Calculated properties

## bare Mo(110), N atom (bonded to 2 C and Mo, and to Mo of the surface; one of 3 alike) of intact adsorbed Mo(NMe2)4, coverage 0.89 per nm²
PBEsol ΔSCF on r2SCAN+rVV10 geometries results
remark: not checked against measurements; partly dissociated, with a bond stretched by over 18%
core-level N 1s binding-energy shift (relative to N bonded to 2 C and Mo in gaseous Mo(NMe2)4, after adding the adsorbate-free surface's work function): 0.15 eV

## bare GaN(10-10), ordered monolayer of the phosphonic acid C11H25O4P (R-PO(OH)2 → RPO3H* + H*, R = 11-hydroxyundecyl, H* on a surface anion)
BEEF-vdW on rev-vdW-DF2 geometries results
remark: not checked against measurements; a small difference, which magnifies errors; at one density or more, protons moved, so the layer isn't quite the equation's product
reaction energy per added molecule (on going from 2.43 to 3.04 per nm², negative if favourable): -6.5 eV
reaction energy per added molecule (on going from 3.04 to 4.06 per nm², negative if favourable): -2.2 eV

## amorphous Ga-Zn-O with Ga:Zn = 1:5, O atom (of a hydroxyl; neighbours Zn at 1.97 Å (which has 4 O), Zn at 1.98 Å (4 O), Zn at 2.46 Å (5 O); H at 0.971 Å; 0.97 Å from the defect) at interstitial H (charge +1; as a hydroxyl; nearest metals Zn at 2.3 Å, Zn at 2.3 Å, Zn at 2.5 Å, Zn at 2.6 Å and Zn at 2.6 Å)
r2SCAN with a full core hole results
remark: such values missed their lab check; a learned potential made the glass
shift of the onset of the O K-edge absorption (relative to the same atom without the defect): 1.52 eV
shift of the centroid of the O K-edge absorption (relative to the same atom without the defect): 0.82 eV

## the aqueous equilibrium [Co(H2O)6]²⁺ + C6H15NO3 ⇌ [Co(C6H15NO3)(H2O)2]²⁺ + 4 H2O, ligand, in any protonation state: triethanolamine
r2SCAN-D4/SMD//B3LYP-D4 with no outer waters results
remark: the same calculation in ωB97M-V/SMD missed its lab check; the method's mean absolute error on like measurements is 10.1 log units
log10 of the binding constant at 25 °C: 9.1

## Mg3CdTe4 in P-43m, Ga on Cd's site, an ordered alloy, with the pure elements as reservoirs
HSE06 results
remark: not checked against measurements
formation energy with Fermi level in mid gap: 0.58 eV
most stable charge with Fermi level in mid gap: 1 e
formation energy with Fermi level at valence band top (charge +1): -0.79 eV
formation energy with Fermi level at valence band top (charge 0): 1.29 eV
formation energy with Fermi level at valence band top (charge -1): 3.43 eV

## ordered Mg0.5Zn0.5O in Pmc21, no. 26, Co_Zn, ordered phase of the alloy
r²SCAN results
unpaired electrons (charge +2): 5
unpaired electrons (charge +1): 4
unpaired electrons (charge 0): 3
local moment on the Co atom (charge +2, in its PAW sphere): 3.16 μB
local moment on the Co atom (charge +1, in its PAW sphere): 2.99 μB
local moment on the Co atom (charge 0, in its PAW sphere): 2.61 μB

## hydroxyl-covered m-HfO2(001) bearing 7.6 bridging OH/nm², ordered monolayer of the aminosilane C12H29NSi (O-H* + R-SiMe2(NMe2) → O-SiMe2R* + HNMe2, R = octyl), surface density 2.53 molecules per nm², 2 in each cell
rev-vdW-DF2 results
number of gauche bonds in the tails: 1 per cell
mean number of bonds to the surface: 1 per molecule
mean bond length from the molecule's Si to the surface's O: 1.69 Å

## reaction Ir(Me-amd)(CO)2* → Ir(Me-amd)(CO)* + CO* on Ir(111) precovered with 15.5 Zn per nm², 1.61 nm² cell, Me-amd: N,N'-dimethylacetamidinate
harmonic transition-state theory on r2SCAN+rVV10//rev-vdW-DF2 results
remark: the same calculation in rev-vdW-DF2 missed its lab check on clean surfaces' barriers; may be too fast, as any rise to the separated fragments isn't counted
log10 of the forward rate constant in s⁻¹ (200 °C): 1.6
log10 of the forward rate constant in s⁻¹ (300 °C): 3.7
log10 of the forward rate constant in s⁻¹ (400 °C): 5.1
log10 of the reaction probability per collision from the gas (300 °C): -1.0

## amorphous indium gallium zinc oxide with an atomic ratio of In:Ga:Zn = 2:3:1, Ga atom (bonded to 4 O; 3.19 Å from the defect) at interstitial H (charge -1; as H on metal; nearest metals Zn at 1.6 Å, Ga at 1.7 Å, Ga at 3.2 Å, Ga at 3.5 Å and Zn at 3.6 Å)
r²SCAN results
remark: such values missed their lab check; a learned potential made the glass; usually not the lowest form at this charge; the sign means little, as η is near 1
quadrupole coupling C_Q of ⁷¹Ga: -25.9 MHz
field-gradient asymmetry η: 0.98

## diamond cubic Si in Fd-3m, Bi on Si's site next to Se on Si's site, net spin 0 μB at charge +1 and 1 μB at charge 0
HSE06 results
remark: it has rearranged away from the named sites; such values missed their lab check
relaxation energy (charge +1, from the geometry of charge 0): 0.05 eV
Huang Rhys factor (charge +1, from the geometry of charge 0): 2.1
effective phonon energy (charge +1, along the +1/0 configuration coordinate): 22 meV
relaxation energy (charge 0, from the geometry of charge +1): 0.04 eV
Huang Rhys factor (charge 0, from the geometry of charge +1): 1.9
effective phonon energy (charge 0, along the +1/0 configuration coordinate): 22 meV

## oxidation of the Ge–S bond in the GeS2 cluster model GeH2(OH)-SGeH3 by H2O2 in aqueous solution, extra explicit H2O: 3, etchant: 1 mol/L, reaction type: multistep oxidation
ωB97M-V/SMD//B3LYP-D4 results
remark: this method missed its lab check; the change with temperature is unreliable; B3LYP-D4 and ωB97M-V disagree, so the saddle may be misplaced; probably too high, as this functional overestimates saddles with a long O-O bond
log10 of the Eyring rate per bond in s⁻¹ (80 °C, 1 mol/L of etchant): -11.8

## product complex of the gas-phase ligand exchange V(N(CH3)2)4 + SiH2Cl2 → V(N(CH3)2)3Cl + SiH2ClN(CH3)2, calculated as a doublet
PBE0-D3(BJ)//ωB97X-D3(BJ) results
remark: not checked against measurements
enthalpy at 298 K relative to the separated reactants: -80.7 kJ/mol

## HF adsorbed on Si-terminated NbSi2(10-12) precovered with 16.3 F per nm², 1.53 nm² surface supercell
RPBE//rev-vdW-DF2 results
remark: the same calculation in rev-vdW-DF2 missed its lab check on clean surfaces; the surface itself rearranges; the layer has a lower arrangement that the search missed; may include a further rebuilding of the surface
adsorption energy (negative if bound): 0.01 eV
change in adsorption energy from the clean surface (positive if weaker): 0.07 eV

## clean NiAl(110), ordered monolayer of the carboxylic acid C8H8O2 (R-COOH → RCOO* + ½ H2, R = benzyl), surface density 3.46 molecules per nm², 2 in each cell
rev-vdW-DF2 results
mean number of bonds to the surface: 2 per molecule
mean bond length from the molecule's O to the surface's Al: 1.90 Å

## loss of the hfac ligand from gas-phase Pd(OH)(hfac) to give Pd(OH), hfac: hexafluoroacetylacetonato
B2GP-PLYP-D3(BJ)//ωB97X-D3(BJ) results
remark: not checked against measurements
bond dissociation energy at 0 K: 3.20 eV

## reaction Mo((CH3)3CN)2(NH3)* → Mo((CH3)3CNH)((CH3)3CN)(NH2)* on Mo/N-terminated β-Mo2N(001)
optB88-vdW//rev-vdW-DF2 results
remark: the same calculation in rev-vdW-DF2 missed its lab check; the program warned about an electronic state
activation barrier from the adsorbed reactant: 0.98 eV

## t-phase Hf0.25Zr0.75O2 (P42/nmc) with 3.12% Ca (cation-site basis) and 1.56% compensating O vacancies (O-site basis), stress-free, Zr24Hf7CaO63 SQS supercell, one configuration
r²SCAN results
remark: the same calculation in r2SCAN+rVV10 missed its lab check
energy relative to the polar Pca21 phase: 28.4 meV per formula unit

## ditantalum silicide in I4/mcm, no. 140, isolated [001] nanowire with a diameter of 0.49 nm, made, periodic Ta4Si2 cell of 6 atoms, current parallel to the wire, at 300 K
RPBE on rescaled r2SCAN geometries results
remark: not checked against measurements; very sensitive to the Fermi level; run without spin, though it may be magnetic
ballistic conductance (Fermi level shifted by -0.2 eV): 1.95 G₀
ballistic conductance (Fermi level shifted by -0.1 eV): 2.30 G₀
ballistic conductance (Fermi level shifted by +0.1 eV): 1.17 G₀
ballistic conductance (Fermi level shifted by +0.2 eV): 2.75 G₀

## rhombohedral InGaZnO4 (R3m) with P substituting for 11.1% of the Zn (1.4×10²¹ dopants per cm³), host crystal with unmixed Ga and Zn layers at its undoped r2SCAN lattice constants, regularly spaced neutral dopants on sites with mirror symmetry only, without spin-orbit effects
r²SCAN results
remark: the same calculation in HSE06 missed its lab check; the host is distorted throughout the cell; another form is close in energy, and other methods may prefer it
optical effective mass along c (undoped host with as many electrons in rigid bands): 0.519 m_e
optical effective mass perpendicular to c (undoped host with as many electrons in rigid bands): 0.444 m_e

## corundum (aluminium oxide), Si_Al-Zn_Al pair, charge -1, spin 1/2, about C1 symmetry, nucleus: Si with 3 O at 1.68 to 1.74 Å, part of the defect and with the most spin
HSE06 results
remark: this charge is never the stable one
net spin on the atom (in its Voronoi cell): 0.509 electrons
net s spin on the atom (in its PAW sphere): 0.256 electrons
net p spin on the atom (in its PAW sphere): 0.136 electrons
net d spin on the atom (in its PAW sphere): 0.007 electrons

## clean Rh(111), band of the symmetric C-H stretch of CH3 bonded to O (one mode per cell) at the reacting site before the step OMe* + H* → MeOH (earlier: MeOH dissociates at a bond to H), 1.0 nm² supercell
r2SCAN+rVV10 results
remark: not checked against measurements
infrared intensity (per cell, field normal to the surface): 22 km/mol

## F-covered Ta(110) (7.3 F atoms per nm² on the terrace), etch step *TaF2 + *F → TaF3(g) (the Ta is an adatom, and takes F from the terrace), surface unit cell of 1.23 nm²
r2SCAN+rVV10 results
remark: not checked against measurements; a structure isn't fully relaxed
overall barrier (largest rise from any state to a later one, desorption included): 4.30 eV

## amorphous indium gallium zinc oxide with an atomic ratio of In:Ga:Zn = 2:1:2, In atom (bonded to 4 O at 2.00 to 2.10 Å) (the higher in coupling of 2 such), defect-free quenched configuration #6
r²SCAN results
remark: such values missed their lab check, which had only other elements; a learned potential made the glass
quadrupole coupling C_Q of ¹¹⁵In: 243 MHz
field-gradient asymmetry η: 0.53

## InGaZnO4 (amorphous), O atom (bonded to 2 In and 1 Zn; 2.89 Å from the defect) at an O vacancy with one H 3.5 Å away (charge -1; as H on metal; the missing O was bonded to 3 In and 1 Ga; the metals nearest to the vacant site are In at 1.6 Å, In at 1.8 Å, In at 2.2 Å, Zn at 3.5 Å and Ga at 3.6 Å)
r²SCAN results
remark: such values missed their lab check; a learned potential made the glass; metals trap two of the electrons, and in HSE06 such forms are almost never as stable as charge +1
quadrupole coupling C_Q of ¹⁷O: 5.07 MHz
field-gradient asymmetry η: 0.56

## bare Ge(100), with buckled dimers (p(2×2)), C atom (in C4H10Ga; bonded to 2 H, C and Ga; one of 2 alike) of reacted GaEt3 (split into C4H10Ga (on Ge) and C2H5 (on Ge)), coverage 0.78 per nm²
PBEsol ΔSCF on r2SCAN+rVV10 geometries results
remark: not checked against measurements; other products may be lower
core-level C 1s binding-energy shift (relative to C bonded to 2 H, C and Ga in gaseous GaEt3): -1.39 eV

## perovskite BaTiO3 with 1 K for Ba and 1 Nb for Ti in 8 formula units, one quasi-random cell, stress-free, space group Cm, pseudocubic axes a ≤ b ≤ c
LDA results
remark: not checked against measurements; includes local shifts around the defects
mean polar displacement of Ti along a: 0.077 Å
mean polar displacement of Ti along b: 0.082 Å
mean polar displacement of Ti along c: 0.082 Å

## gaseous Mo(CO)5(NMe3), name: pentacarbonyl(trimethylamine)molybdenum
ωB97M-V//ωB97X-D3(BJ) results
remark: not checked against measurements
vertical ionization energy: 7.39 eV
vertical electron affinity: 0.10 eV
adiabatic electron affinity (the anion is in loosely held pieces): 0.65 eV
anion vertical detachment energy (the anion is in loosely held pieces): 2.01 eV

## adsorbed CH2CCHCHCHCHCC splitting into adsorbed CCHCHCHCHCC and CH2 on θ-CuAl2(101) (Al/Cu-terminated)
rev-vdW-DF2 results
remark: a much lower path may exist
C-C distance in the transition state (breaking bond): 2.23 Å
magnitude of the transition state's imaginary frequency (rigid slab): 225 cm-1
net Bader charge on the adsorbate in the transition state: -2.84 e
zero-point correction to the forward barrier: -0.06 eV

## tantalum mononitride in P-6m2, no. 187, I_i, ground-state configuration, I kicks out N and occupies its site, 4 N + 6 Ta neighbours, host N off lattice sites, μ_I from I2(g)
r2SCAN+rVV10 on rescaled r2SCAN geometries results
remark: not checked against measurements; the small cell strains the interstitial, raising its energy
solution energy (without zero-point energy): 15.97 eV
solution energy (with zero-point energy from r2SCAN): 16.02 eV

## gaseous CrO3, name: chromium trioxide
binary-encounter-Bethe (BEB) theory on G0W0 levels//ωB97X-D3(BJ) results
remark: not checked against measurements
total electron-impact ionization cross section at 100 eV: 7.83 Å²
total electron-impact ionization cross section at 200 eV: 6.97 Å²
total electron-impact ionization cross section at 500 eV: 4.51 Å²
total electron-impact ionization cross section at 1000 eV: 2.85 Å²

## AlHBr2(ads) → AlHBr(ads) + Br(ads) on Al-terminated D023-ZrAl3(110)
r2SCAN+rVV10//rev-vdW-DF2 results
remark: the same calculation in rev-vdW-DF2 missed its lab check
activation barrier from the adsorbed reactant: 0.28 eV
energy of the transition state relative to the gas-phase reactant: -2.24 eV

## α-quartz SiO2 in P3221, Te on O's site, charge +1, spin 1/2, about C1 symmetry, nucleus: O with 2 Si at 1.62 to 1.63 Å, 3.13 Å from the atom with the most spin
DD-PBE0 on HSE06 geometries results
isotropic ¹⁷O hyperfine coupling a: -5.67 MHz
axial ¹⁷O hyperfine coupling b (A∥ = a + 2b): -2.83 MHz
quadrupole coupling eQVzz/h of ¹⁷O: -5.69 MHz
net spin on the atom (in its Voronoi cell): 0.022 electrons